Calculated properties

With r2SCAN+D3(BJ), we obtain for Cd₃MgSe₂Te₂ in P3m1, No. 156 a calculated lowest direct bandgap of 0.977 eV.
With PET-OMat-S (machine-learned potential), we obtain for As₆WO₁₂ in R3̄, No. 148 a bulk elastic modulus of 4 GPa.